HSE run on H4Hg2N2BrCl (space group Pmm2) finished: calculated band gap E_g = 3.5 eV
PBEsol+DMFT run on MnCo2Si (space group Fm-3m), on the lattice of MnRh2Si finished: largest long-lived d-shell local moment in the paramagnetic state = 3.662 μB, max. instantaneous d moment = 3.798 μB
r²SCAN run on Sn2Si5C6Ge (space group R3m, no. 160), at 2.5 GPa finished: calculated band gap E_g = 0.0 eV
r²SCAN+SOC run on LuAg5 (space group C2/m) finished: near-Fermi-level density of states (DOS, window half-width ≈ 0.2 eV) = 0.377 states/eV per atom
HISS run on LiNi8 (space group I4/mmm, no. 139) (remark: doubtful) finished: atomic volume = 12 A^3/atom
SevenNet-l3i5 (machine-learned potential) run on PbBeNa2P2 (space group P3m1, no. 156) finished: ΔH_f = -0.3 eV atom⁻¹
r²SCAN run on Zn4Pb2SSe5 (space group Cm, no. 8) finished: atomic volume = 26 A^3/atom
HSE06+D3 run on CH6N4O4 (space group P21/c, no. 14), at 8 GPa finished: calculated E_g^dir = 3.145 eV
rMGGAC run on GaMnMoC (space group P-3m1, no. 164) finished: near-Fermi-level density of states (DOS, window half-width ≈ 0.2 eV) = 0.417 states/eV per atom, spin polarization P close to the Fermi level = -0.36 %, maximum spin magnetic moment on a single atom = 2.873 μB
r²SCAN+SOC run on SnCu2BaGe (space group I4mm, no. 107) finished: near-Fermi-level density of states (DOS, window half-width ≈ 0.2 eV) = 0.377 states/eV per atom
rMS-RPBEl run on In2Pu (space group P6/mmm, no. 191) (remark: not the ground state) finished: ΔH_f = -0.3 eV atom⁻¹
HSE run on Bi2AuCuTe6 (space group Cm, no. 8), +1.6% uniaxial strain along [001] finished: calculated E_g^dir = 0.632 eV, E_strained − E_unstrained = 1.318 meV per atom, axial stress under uniaxial loading (tensile positive) = 0.777 GPa
r²SCAN run on Al5InPSb5 (space group P3m1, no. 156) finished: c33 = 115.8 GPa, c44 = 27.90 GPa, ν (Hill average) = 0.269, calculated Vickers hardness (empirical relation) = 4.693 GPa, longitudinal wave speed c_L in a polycrystal = 4.795 km s⁻¹, v_t (polycrystal) = 2.697 km s⁻¹
AM05 run on Co2SSe (space group I-42d, no. 122) finished: ΔH_f = -0.1 eV atom⁻¹
GGA-PBEsol run on Bi4In2CuAu (space group P3m1, no. 156), -0.5% biaxial strain in the (0001) plane finished: near-Fermi-level density of states (DOS, window half-width ≈ 0.2 eV) = 0.479 states/eV per atom, E_strained − E_unstrained = 0.296 meV per atom, mean in-plane stress (negative in compression) = -0.310 GPa
MACE-MPA-0 (machine-learned potential) run on B20 MnGe, -1.5% uniaxial strain along [001] finished: E_strained − E_unstrained = 1.929 meV per atom, axial stress under uniaxial loading (tensile positive) = -3.078 GPa
PBEsol+DMFT run on TiMnRhGe (space group F-43m) finished: largest long-lived d-shell local moment in the paramagnetic state = 0.102 μB, max. instantaneous d moment = 1.814 μB
MACE-MPA-0 (machine-learned potential) run on La4Pt2Pd2As3P (space group C2), +2% biaxial strain in the (001) plane finished: atomic volume = 23 A^3/atom
r²SCAN run on Ag2P2S7 (space group C2/m) finished: ΔH_f = 0.0 eV atom⁻¹
MS0 run on NbTiSb (space group P4/nmm, no. 129) finished: near-Fermi-level density of states (DOS, window half-width ≈ 0.2 eV) = 0.536 states/eV per atom, energy relative to the I4mm phase = 18.00 meV per atom
GGA-PBEsol run on GaIrCr (space group P3m1, no. 156) (remark: doubtful) finished: near-Fermi-level density of states (DOS, window half-width ≈ 0.2 eV) = 0.658 states/eV per atom, spin polarization P close to the Fermi level = 73.23 %, Voigt–Reuss–Hill shear modulus = 65.80 GPa, Young's modulus (Voigt–Reuss–Hill average) = 178.6 GPa, c11 = 312.2 GPa, c12 = 187.4 GPa
GGA-PBEsol run on Pt12Rh2Ir (space group I4/m, no. 87), at 10 GPa finished: near-Fermi-level density of states (DOS, window half-width ≈ 0.4 eV) = 1.456 states/eV per atom
r²SCAN run on CdHf (space group P4/nmm, no. 129) finished: c13 = 64.71 GPa, c33 = 116.6 GPa, c44 = 54.72 GPa, ν (Hill average) = 0.303, longitudinal wave speed c_L in a polycrystal = 3.526 km s⁻¹, v_t (polycrystal) = 1.873 km s⁻¹
SevenNet-0 (machine-learned potential) run on Mn3PO7 (space group R3m, no. 160) finished: wavenumber of the lowest-lying optical phonon at the Brillouin zone centre (negative if imaginary) = -69.70 cm-1